Simulation summary

With PBEsol on HSE06 geometries, we obtain for a tungsten atom occupying a hafnium lattice site in o-hafnium oxide (space group Pca21) (charge -2, spin 1, about C1 symmetry, nucleus: Hf with 7 O at 2.04 to 2.30 Å and 1 W at 2.88 Å, 2.88 Å from the atom with the most spin) (remark: hardly checked against measurements for such a metal; this charge is never the stable one; the electron may be partly the host's own; the isotropic part lacks core polarization) an isotropic ¹⁷⁷Hf hyperfine coupling a of -6.17 MHz and an axial ¹⁷⁷Hf hyperfine coupling b (A∥ = a + 2b) of -0.50 MHz.